First-principles data

gaseous Os(CO)4
functional: PBE0-D3(BJ)
molecular dipole moment: 0.00 D